Simulation summary

According to r2SCAN+rVV10, the etch step (*Ge)3GeBr + HF(g) → (*Ge)2GeBrF + *GeH (HF breaking the Ge-Ge back bond) on Ge(111), with one Br on each top Ge atom (1.25 nm² cell) has a zero-point energy correction to the adsorption energy prior to reaction of 0.03 eV.
According to r2SCAN+rVV10, the etch step F2(g) → 2 F (together on a further Si), with the surface's Si-Si and Si-H parted, and Si-H formed (the first reaction of F2 near the Si-Si dimer bond of (*Si)2(*SiH)SiF) on Si(100)-(2×1), with one H on each dimer atom (1.18 nm² cell) has a ZPE correction to the adsorption energy before reaction of 0.01 eV.
At the r2SCAN+rVV10 level, the etch step (*Si)2(*SiCl)GeCl + Cl(g) → (*Si)(*SiCl)GeCl2 + *Si• (Cl• breaking the Ge-Si back bond, from the Ge side) on Si$_{0.5}$Ge$_{0.5}$(100)(2×1) with one Cl per dimer atom (at a site where one Ge atom starts bonded to Cl at 2.16, Si at 2.40, Si at 2.41, Si at 2.46 Å, 1.22 nm² cell) (remark: one random arrangement of the alloy; without the halogen atom's spin-orbit coupling) shows a ZPE correction to the adsorption energy before reaction of 0.01 eV.
At the r2SCAN+rVV10 level, the reaction O-H* + SiCl4 → O-SiCl3* + HCl (first ligand exchange) on hydroxylated wurtzite ZnO (10$\bar{1}$0) with terminal OH, bridging OH and H$_2$O densities of 3.0, 3.0 and 3.0 nm⁻² respectively (1.34 nm² cell) shows a ZPE correction to the adsorption energy of the unreacted adsorbed state of 0.02 eV.
According to r2SCAN+rVV10, the reaction Ta-O-H* + SiH3(NiPr2) → Ta-O-SiH3* + HNiPr2 (next cycle's ligand exchange; following O-H* + TaCl5 → O-TaCl4* + HCl and then O-TaCl4* + H2O → O-TaCl3(OH)* + HCl and then O-TaCl3(OH)* + H2O → O-TaCl2(OH)2* + HCl and then O-TaCl2(OH)2* + H2O → O-TaCl(OH)3* + HCl and then O-TaCl(OH)3* + H2O → O-Ta(OH)4* + HCl; the grafted Ta is bonded to one O and one OH of the surface) on α-cristobalite SiO2(101) with 4.9 single silanols per nm² (1.63 nm² cell) has a ZPE correction to the pre-reaction adsorption energy of 0.00 eV and a vibrational zero-point energy of the separated products relative to the separated reactants of 0.05 eV.
According to r2SCAN+rVV10, the reaction Mg(C5H5)2(g) → MgC5H5* + C5H5* (dissociative adsorption; MgC5H5 goes to the Al atom and C5H5 to the N atom) at two top atoms that face each other across a trough (bare Al and bare N) on clean AlN(10-10) (1.23 nm² cell) has a ZPE correction to the adsorption energy of the unreacted adsorbed state of -0.01 eV.